Computed values

With PET-OMat-S (machine-learned potential), we obtain for a (100) slab of cobalt nickel silicide Co2NiSi6 [I4/mmm] (3.8 Å thin film) a surface formation energy of 1.5 J/m^2.
Calculations on the (101) surface of Zr2Si [I4/mcm] (8.2 Å film) with AM05 (remark: doubtful: it includes the strain energy of another functional's geometry) yield a surface formation energy of 2.3 J/m^2.
With DFT-PBE, we obtain for the (010) surface of SnGeO4 [Cmmm] (13.3 Å film) a surface formation energy of 0.9 J/m^2.
Calculations on the (001) surface of PdAu2 [Cmcm] (8.2 Å film) with EAM (force field) yield a surface formation energy of 1.2 J/m^2.
With PET-OMat-S (machine-learned potential), we obtain for a (100) slab of cerium manganese germanide CeMn2Ge2 [I4/mmm] (3.9 Å thin film) a surface formation energy of 1.5 J/m^2.
Calculations on a (100) slab of Hg2MgSTe2 [Imm2] (6.7 Å thin film) with PET-MAD-S 1.6+D3(BJ) (machine-learned potential) yield a surface formation energy of 0.4 J/m^2.
With PBE+D3(BJ), we obtain for a (11-20) slab of Ga2NP [R3m] (3.6 Å thin film) (remark: doubtful: it includes the strain energy of another functional's geometry) a surface formation energy of 0.7 J/m^2.
Calculations on a (010) slab of bismuth selenide Bi2Se3 [Pnma] (6.2 Å thin film) with DFT (LDA) (remark: doubtful: it includes the strain energy of another functional's geometry) yield a surface formation energy of 0.6 J/m^2.
With DFT-PBE, we obtain for a (11-20) slab of PtSTe [P3m1] (9.6 Å thin film) a surface formation energy of 0.8 J/m^2.
Calculations on a (100) slab of HInO2 [Pmn21] (6.6 Å thin film) with DFT-PBEsol yield a surface formation energy of 1.2 J/m^2.
With PBE+D3(BJ), we obtain for a (11-20) slab of bismuth antimonide BiSb [R3m] (8.8 Å thin film) (remark: doubtful: it includes the strain energy of another functional's geometry) a surface formation energy of 0.5 J/m^2.
Calculations on a (11-20) slab of cadmium mercury sulfide CdHgS2 [P3m1] (8.4 Å thin film) with SevenNet-l3i5 (machine-learned potential) yield a surface formation energy of 0.2 J/m^2.
With DFT (LDA), we obtain for a (001) slab of Al4GeO8 [C2/m] (15.1 Å thin film) (remark: doubtful: it includes the strain energy of another functional's geometry) a surface formation energy of 1.9 J/m^2.
When MgO (Fm-3m) is measured, the surface energy is 1.2 J/m² (298 K). With DFT-PBE, we obtain for the (110) surface of MgO [F-43m] (9.8 Å film) a surface formation energy of 1.3 J/m^2.
Calculations on the (110) surface of Li2AgGe [Fm-3m] (4.4 Å film) with PET-OMat-S (machine-learned potential) yield a surface formation energy of 0.5 J/m^2.
With MACE-MPA-0 (machine-learned potential), we obtain for a (11-20) slab of WC-type CrC (4.0 Å thin film) a surface formation energy of 3.1 J/m^2.
Calculations on a (010) slab of titanium cobalt silicide TiCoSi [Pnma] (3.7 Å thin film) with DFT (LDA) (remark: doubtful: it includes the strain energy of another functional's geometry) yield a surface formation energy of 2.7 J/m^2.
With DFT-PBE, we obtain for a (110) slab of half-Heusler TiNiSi (5.9 Å thin film) (remark: doubtful: it includes the strain energy of another functional's geometry) a surface formation energy of 2.4 J/m^2.
With revPBE, we obtain for a (010) slab of zirconium platinum silicide ZrPtSi2 [Pmc21] (13.8 Å thin film) (remark: doubtful: it includes the strain energy of another functional's geometry) a surface formation energy of 2.3 J/m^2.
As measured, Al2O3 (phase not stated) has a mean surface energy of 0.905 J/m² (face). Calculations on a (11-20) slab of aluminum oxide Al2O3 [R-3] (4.8 Å thin film) with DFT-PBEsol yield a surface formation energy of 1.6 J/m^2.
Calculations on a (100) slab of MnPBr [Pca21] (5.8 Å thin film) with PET-OMat-S (machine-learned potential) (remark: not the ground state) yield a surface formation energy of 0.2 J/m^2.
Calculations on the (010) surface of Li2CuO2 [Immm] (5.6 Å film) with DFT-PBE yield a surface formation energy of 0.6 J/m^2.
Calculations on a (001) slab of β-SnTe (15.7 Å thin film) with DFT-PBEsol yield a surface formation energy of 0.3 J/m^2.
Calculations on a (001) slab of FeB-type MnB [Pnma] (4.1 Å thin film) with MACE-MPA-0 (machine-learned potential) yield a surface formation energy of 2.9 J/m^2.
Calculations on a (001) slab of rutile-type IrO2 (4.7 Å thin film) with DFT-PBE yield a surface formation energy of 2.6 J/m^2.
In the lab, Cd (phase not stated) shows a mean surface energy of 0.675 J/m² (563 to 573 K). With PBEsol+D3(BJ), we obtain for a (0001) slab of hcp Cd (15.9 Å thin film) (remark: doubtful: it includes the strain energy of another functional's geometry) a surface formation energy of 0.8 J/m^2.
With PW91, we obtain for a (11-20) slab of Mn2SbBi [P-6m2] (4.2 Å thin film) (remark: doubtful: it includes the strain energy of another functional's geometry) a surface formation energy of 0.6 J/m^2.
With DFT-PBEsol, we obtain for the (001) surface of Co2Cu3 [Immm] (6.3 Å film) a surface formation energy of 3.2 J/m^2.
With DFT-PBEsol, we obtain for a (001) slab of intermetallic Mg4Ni3 [C2/m] (10.7 Å thin film) a surface formation energy of 1.0 J/m^2.
Calculations on a (100) slab of TiTaGe2Si2 [C2] (4.2 Å thin film) with DFT-PBEsol yield a surface formation energy of 1.6 J/m^2.
With EAM (force field), we obtain for a (010) slab of intermetallic CoFe [Cmmm] (12.0 Å thin film) a surface formation energy of 1.8 J/m^2.
Calculations on a (11-20) slab of manganese telluride MnTe [P63/mmc] (4.2 Å thin film) with DFT-PBE (remark: not the ground state) yield a surface formation energy of 0.2 J/m^2.